Calculated properties

When Sc<sub>6</sub>AsP<sub>2</sub>S<sub>3</sub> in C2/m, no. 12 is calculated with hybrid DFT (HSE06), the calculated band gap is 0.00 eV.
We ran hybrid DFT (HSE06) on Fr<sub>2</sub>NaGaClF<sub>5</sub> in I4mm, no. 107 and found that its calculated band gap is 5.77 eV.
We ran N12 on Pd<sub>2</sub>In<sub>3</sub> in P-3m1, no. 164 and found that its density of states within about 0.2 eV of the Fermi level is 0.305 states/eV per atom.
We ran vdW-DF3-opt1 on Cd<sub>3</sub>S<sub>2</sub>Se in Imm2, no. 44 and found that its formation energy is -0.67 eV per atom.
We ran DFT (r2SCAN) on Li3AlP2 in Ibam and found that its hole mass (harmonic mean over directions) is 0.473 m_e.
We ran DFT-PBEsol on Al<sub>2</sub>SSe<sub>2</sub> in Cc, no. 9 (+1% isotropic strain within the (010) plane) and found that its calculated smallest direct gap is 2.478 eV.
When InB<sub>4</sub>N<sub>5</sub> in Imm2, no. 44 (pressurized to 1.5 GPa) is calculated with PET-OMat-S (machine-learned potential), the volume is 7.4 Å³ per atom.
When LaMnNbO<sub>6</sub> in P312, no. 149 is calculated with r2SCAN+rVV10, the volume is 13.0 Å³ per atom.
We ran r2SCAN+rVV10 on ZrSi<sub>2</sub> (zirconium disilicide) in P6<sub>2</sub>22, no. 180 and found that its density of states within about 0.2 eV of the Fermi level is 0.398 states/eV per atom and its energy relative to the Cmcm structure is 165.2 meV/atom.
We ran r2SCAN+rVV10 on AlBN<sub>2</sub> in Pm, no. 6 (-1.5% isotropic strain within the (100) plane) and found that its lattice constant a is 3.122 Å, its lattice constant b is 2.741 Å, its lattice constant c is 4.357 Å, its density is 2.976 g/cm³, its mean distance to the nearest neighbour is 1.524 Å and its shortest distance from N to its first shell of neighbours is 1.373 Å.
We ran PET-MAD-S 1.6+D3(BJ) (machine-learned potential) on HgZnSe<sub>2</sub> in P-4m2, no. 115 and found that its bulk modulus is 56 GPa.
When TaPd<sub>3</sub> in Fmmm, no. 69 is calculated with hybrid DFT (HSE06), the calculated band gap is 0.00 eV.
We ran DFT (r2SCAN) on CaCdO<sub>2</sub> in R-3m, no. 166 and found that its density is 5.689 g/cm³, its mean distance to the nearest neighbour is 2.375 Å, its lattice constant a is 3.393 Å, its lattice constant c is 16.20 Å and its mean distance from the Ca site to its 6 nearest neighbours is 2.372 Å.
When Zn<sub>2</sub>SeTe in I-42d, no. 122 is calculated with PBEsol+D3(BJ), the hole mass (harmonic mean over directions) is 0.236 m_e.
When Ag<sub>2</sub>CrO<sub>2</sub> in P-3m1, no. 164 is calculated with MACE-MPA-0 (machine-learned potential) (remark: without LO-TO splitting), the highest zone-center phonon frequency is 534 cm⁻¹.
When Bi<sub>2</sub>TlO<sub>4</sub>F in C2/m, no. 12 is calculated with rev-vdW-DF2 (remark: doubtful: it includes the strain energy of another functional's geometry), the formation energy is -1.42 eV per atom.
We ran PET-OMAD-S (machine-learned potential) on Al5P2As2Sb in Imm2 and found that its volume is 23.0 Å³ per atom.
We ran HSE12 on ZrVSi in P4/nmm and found that its calculated band gap is 0.00 eV.
When Fr6Te2SeS in P3 is calculated with hybrid DFT (HSE06), the lowest optical phonon at the zone centre (negative if imaginary) is 30.84 cm⁻¹.
When La<sub>2</sub>AlPb in Amm2, no. 38 is calculated with hybrid DFT (HSE06), the lowest optical phonon at the zone centre (negative if imaginary) is 76.58 cm⁻¹.
When GaAlAsSb in P3m1, no. 156 is calculated with PET-OMAD-S (machine-learned potential), the elastic constant C44 is 25.36 GPa, the Poisson's ratio (Hill average) is 0.272, the Vickers hardness (empirical estimate) is 4.510 GPa, the longitudinal speed of sound in a polycrystal is 4.476 km/s, the transverse speed of sound in a polycrystal is 2.506 km/s and the elastic Debye temperature is 281.7 K.
When SiSSe in I212121 is calculated with PET-OMAD-S (machine-learned potential), the bulk modulus is 25 GPa.
When Au<sub>2</sub>CdSiTe<sub>4</sub> in I-42m, no. 121 (cell parameters taken from Au<sub>2</sub>ZnSiTe<sub>4</sub>) is calculated with DFT (r2SCAN) (remark: doubtful: the gap is so narrow that the bands may be crossed or inverted), the calculated band gap is 0.04 eV.
We ran DFT (LDA) on Au<sub>3</sub>VTe<sub>4</sub> in P-43m, no. 215 and found that its formation energy is -0.10 eV per atom.